Simulation summary

According to r2SCAN+rVV10, a free-standing (001) film of 8 cation layers cut from polar orthorhombic (Pca21) ZrO2 (polar axis c, with 1 × (OH⁻ added on the positive face and H⁺ added on the negative face) per 27 Å² cell) (remark: not checked against measurements) has a relative change in interlayer spacing from the bulk value for cation layers 7 and 8 (layer 1 at the positive face of the polarisation) of -1.3 %.